DFT results

[r²SCAN] RbScCr2O8 (space group C2/m): strongest infrared line = 849 cm-1, strongest infrared line's intensity = 3056 km/mol, total infrared intensity = 10728 km/mol, highest polar longitudinal frequency = 1040 cm-1